Computed values

When the Ta-H pair (Ta on Cu's site and interstitial H) in Cu (space group Fm-3m) (108-site supercell, 3.21 Å apart, sharing 3 host neighbours, H beside 6 Cu) is calculated with r2SCAN meta-GGA, the V_rel(pair) − ΣV_rel(isolated defects) is 0.1 Å³, the largest shift in position of any host atom is 0.08 Å, the net Bader charge of tantalum is 1.16 e, the shortest Ta-Cu interatomic distance is 2.56 Å, the distance of the tantalum atom from its nominal lattice position is 0.05 Å and the net Bader charge of hydrogen is -0.26 e. When a Ga atom (bonded to 4 O at 1.80 to 1.89 Å) (the higher in coupling of 2 such) in a-InGaZnO4 model prepared by cooling at 270 K/ps (non-defective cell, melt-quench realization 5) is calculated with LAK on r2SCAN geometries (remark: such values missed their lab check; a learned potential made the glass; the sign means little, as η is near 1), the ⁷¹Ga quadrupolar coupling constant C_Q is 17.2 MHz. We ran r2SCAN + Boltzmann transport with a constant mean free path on Sr3In11 (space group Immm) (r2SCAN structure, axes a < b < c) (remark: not checked against measurements) and found that its orbital magnetoresistance with the field perpendicular to the current (three-axis average, field × mean free path = 100 T nm) is 6.2 %, its orbital magnetoresistance with the field perpendicular to the current (three-axis average, field × mean free path = 1000 T nm) is 110 %, its longitudinal orbital MR (three-axis average, field × mean free path = 100 T nm) is 3.3 % and its longitudinal orbital MR (three-axis average, field × mean free path = 1000 T nm) is 42 %. When the N2H4/Ir(111) adsorption system is calculated with rev-vdW-DF2 (remark: this method missed its lab check), the chemisorption or physisorption energy (negative if bound) is -1.73 eV and the formation energy relative to NH3(g) and H2(g) is 0.17 eV. When the reaction Si-H + H2S → Si-SH + H2 of one molecule with one Si-H bond in a-SiN:H with 20 at.% H (Si44N62H26 model) (at one 1.48 Å bond picked as typical, with the attacked Si bonded to 1 H and 3 N, and the leaving H to 1 Si, at the transition state) is calculated with r2SCAN+rVV10 (remark: the glass is a bond-switching model), the imaginary vibrational frequency with the remaining glass atoms frozen is 695 1/cm, the internuclear distance r between the attacked silicon and the leaving hydrogen is 1.70 Å, the distance from the molecule-derived S to the attacked Si site is 2.35 Å, the distance between the attacking molecule's sulfur and the transferring hydrogen is 1.79 Å and the r(H···H) between the transferring and leaving atoms is 0.92 Å. When a C atom (in C5H5Ru; bonded to H, 2 C and Ru; one of 5 alike) of the adsorbed product of the step RuCp2 → Ru(C5H5)* + C5H5* on bare TiN(100) surface (adsorption density 0.86 nm⁻²) is calculated with RPBE ΔSCF on r2SCAN+rVV10 geometries (remark: its lab check passed, but had no case like this; the product may have lower forms), the C 1s core-level binding energy relative to EF (calibrated against one experimental peak) is 284.78 eV. We ran r2SCAN meta-GGA on a Ga atom (bonded to 4 O; 3.22 Å from the defect) at interstitial H (charge -1; as H on metal; nearest metals Ga at 1.7 Å, In at 2.0 Å, Ga at 3.1 Å, Ga at 3.2 Å and Ga at 3.2 Å) in non-crystalline In-Ga oxide of metal composition In:Ga = 1:5 (remark: such values missed their lab check; a learned potential made the glass; usually not the lowest form at this charge; includes a lasting rearrangement of the glass) and found that its ⁷¹Ga quadrupolar coupling constant C_Q is 14.8 MHz and its EFG asymmetry parameter η is 0.84. We ran scalar-relativistic CCSD(T) on the Rh + In system (two neutral atoms in free space) (lowest potential curve found, separated-atom asymptote set to zero) (remark: not checked against measurements) and found that its energy relative to the separated atoms at R = 0.9 Å is 376.2 eV, its energy relative to the separated atoms at R = 1 Å is 243.0 eV, its energy relative to the separated atoms at R = 1.1 Å is 158.4 eV, its energy relative to the separated atoms at R = 1.2 Å is 103.3 eV, its energy relative to the separated atoms at R = 1.3 Å is 66.93 eV and its energy relative to the separated atoms at R = 1.4 Å is 42.71 eV. We ran PBE0-D3(BJ)//ωB97X-D3(BJ) on the gas-phase electron-impact dissociative ionization e + SiF(OSiH3) → SiF⁺ + SiH3O + 2e (remark: not checked against measurements) and found that its 0 K thermochemical threshold energy is 12.98 eV. We ran PBEsol on rescaled r2SCAN geometries on F(i) migration in tetragonal Al3Ti (space group I4/mmm) (remark: not checked against measurements) and found that its Em in the (001) plane (w/o ZPE) is 0.20 eV and its Em in the (001) plane (incl. r2SCAN ZPE) is 0.18 eV. We ran r2SCAN-D4//ωB97X-D3(BJ) on the gas-phase dissociative ionization e⁻ + SiClI2 → SiI2⁺ + Cl + 2 e⁻ (remark: not checked against measurements) and found that its 0 K thermochemical threshold energy is 11.66 eV. We ran rev-vdW-DF2//r2SCAN+rVV10 on the etch step (*O)SiF3 + CF4(g) → *OCF3 + SiF4(g) (CF4 breaking the last Si-O back bond; once the site has reacted with 2 HF) on (101) surface of α-cristobalite SiO2 with a single-silanol density of 4.9 nm⁻² (A_cell = 1.63 nm²) (remark: r2SCAN+rVV10 missed its lab check on barriers) and found that its barrier height ΔE‡ above the adsorbed pre-reaction complex is 2.95 eV, its energy of the transition state with respect to the infinitely separated reactants is 2.80 eV, its reverse barrier from the adsorbed products is 2.93 eV and its overall energy barrier (largest increase from any state to a subsequent one, including desorption) is 2.95 eV.